DFT results

- InNa3 (space group I4/mmm, #139): PBEsol unit-cell edge length a 4.822 Å, c 9.796 Å, mass density 2.680 g cm⁻³, average nearest-neighbor distance ⟨dNN⟩ 3.410 Å, shortest nearest-neighbor distance 3.410 Å
- AlAsGaP(11-20) surface (space group P3m1, #156), 3.9 Å slab: PBEsol E_surf 0.65 J m⁻²
- K (space group Im-3m), (001) surface, 10.4 Å film: r²SCAN (remark: doubtful: it includes the strain energy of another functional's geometry) E_surf 0.12 J m⁻² [lab value: K (Im-3m): mean surface energy 0.12 J/m²]
- B8CrW (space group C2/m, #12), substitutional carbon on the boron site (CB) (site 2 of 4), 4.17% C-doped: PBE D(E) averaged from about 0.4 eV below to about 0.4 eV above EF 0.139 states/eV per atom